Computed values

compound  symmetry  case  theory  result
Sc3Se2S2  C2/m  (110) slab, 7.0 Å film  rev-vdW-DF2  WF 4.25 eV
Ga6PAs2Sb3  Cm  neutral Ga vacancy (next to 2 As and 2 Sb), 36-atom cell, from the pure elements  PET-OMat-S+D3(BJ) (machine-learned potential)  E_form 2.00 eV